Calculated properties

* inverse spinel SnMg2O4 in Imma, partner: Ag(111): r2SCAN+rVV10 work of adhesion to Ag(111) by r2SCAN+rVV10 0.93 J/m², wetting ratio with Ag(111) by r2SCAN+rVV10 0.39
* Cu2SrSiS4 in P3_121, partner: Ag(111): r2SCAN+rVV10 work of adhesion to Ag(111) by r2SCAN+rVV10 0.54 J/m², wetting ratio with Ag(111) by r2SCAN+rVV10 0.23, energy of the interface with Ag(111) by r2SCAN+rVV10 1.30 J/m²
* Al2Si3C4O in Cmc2_1, partner: Ag(111): r2SCAN+rVV10 work of adhesion to Ag(111) by r2SCAN+rVV10 0.92 J/m², wetting ratio with Ag(111) by r2SCAN+rVV10 0.39, energy of the interface with Ag(111) by r2SCAN+rVV10 1.43 J/m²
* Mg2PbO4 in Imma, partner: Ag(111), face: (0 0 1): r2SCAN+rVV10 work of adhesion to Ag(111) by r2SCAN+rVV10 1.11 J/m², wetting ratio with Ag(111) by r2SCAN+rVV10 0.47
* Mg2GeO4 in Fd-3m, partner: Ag(111): r2SCAN+rVV10 work of adhesion to Ag(111) by r2SCAN+rVV10 0.73 J/m²
* w-BN in P6_3mc, partner: Ag(111), face: (1 0 0): r2SCAN+rVV10 work of adhesion to Ag(111) by r2SCAN+rVV10 0.75 J/m², wetting ratio with Ag(111) by r2SCAN+rVV10 0.32, energy of the interface with Ag(111) by r2SCAN+rVV10 2.91 J/m²
* Al2Si8C9O in P2_1, partner: Ag(111), face: (1 0 0): r2SCAN+rVV10 work of adhesion to Ag(111) by r2SCAN+rVV10 1.71 J/m², wetting ratio with Ag(111) by r2SCAN+rVV10 0.73, energy of the interface with Ag(111) by r2SCAN+rVV10 1.89 J/m²